Calculations on tetragonal Sc2RuPd in No. 123 with DFT-HSE06 yield a compression modulus of 135 GPa.
Calculations on HfRuNiZn in Pmmm with DFT-PBEsol yield a compression modulus of 190 GPa.
With DFT-PBEsol, we obtain for monoclinic Cd3Al3SbAs2Se3 in No. 8 a compression modulus of 58 GPa.
With SevenNet-0 (machine-learned potential), we obtain for LaScAg2F8 in I4/mmm a compression modulus of 64 GPa.
With DFT (LDA), we obtain for cubic HgPt3Al8 in No. 221 a compression modulus of 126 GPa.
With PET-OMat-S (machine-learned potential), we obtain for trigonal Zr3NbSi2C2 in No. 156 a compression modulus of 155 GPa.
Calculations on tetragonal In2CS in No. 115 with PET-OMAD-S+D3(BJ) (machine-learned potential) yield a compression modulus of 86 GPa.
Calculations on rhombohedral InGa3N2As2 in No. 160 with PET-OMat-S (machine-learned potential) yield a compression modulus of 75 GPa.
Calculations on trigonal V2W in No. 164 with DFT-PBEsol yield a compression modulus of 238 GPa.
Calculations on orthorhombic SrCo2O3 in No. 65 with DFT-PBEsol yield a compression modulus of 108 GPa.
Calculations on Ta5Rh2 in I4/mmm with DFT-PBEsol yield a compression modulus of 220 GPa.
Calculations on monoclinic GaIn3As3Sb in No. 8 with PET-OMat-S (machine-learned potential) yield a compression modulus of 47 GPa.
With SevenNet-l3i5 (machine-learned potential), we obtain for monoclinic Mo2WRu3Ni6 in No. 12 a compression modulus of 243 GPa.
With PBE0, we obtain for tetragonal Ba2HgTe2F2 in No. 115 a compression modulus of 41 GPa.
Calculations on ScGaAl2N4 in P2/m with DFT-PBEsol yield a compression modulus of 237 GPa.
With DFT-PBEsol, we obtain for rhombohedral NaYIn2Cl6 in No. 146 a compression modulus of 17 GPa.
Calculations on trigonal Na3IF2 in No. 164 with DFT-PBEsol yield a compression modulus of 29 GPa.
With DFT-PBEsol, we obtain for orthorhombic gallium tantalate (GaTaO4) in No. 65 a compression modulus of 206 GPa.
With MACE-MPA-0 (machine-learned potential), we obtain for WAs2 in P63/mmc (remark: doubtful: it relaxed to a cell whose proportions differ from the given one's by over 8%) a compression modulus of 118 GPa.
With PET-OMat-S (machine-learned potential), we obtain for orthorhombic Zr3MoRu2Si3 in No. 38 a compression modulus of 179 GPa.
Calculations on hexagonal Fe6SiGe2 in No. 189 with DFT-r2SCAN yield a compression modulus of 175 GPa.
Calculations on monoclinic K3Na3H4F2 in No. 8 with SevenNet-0 (machine-learned potential) yield a compression modulus of 17 GPa.
Calculations on trigonal Mg3Zn3Se5Te in No. 156 with PET-OMAD-S (machine-learned potential) yield a compression modulus of 51 GPa.
Calculations on rhombohedral YZrFeAl3 in No. 160 with DFT-PBEsol yield a compression modulus of 102 GPa.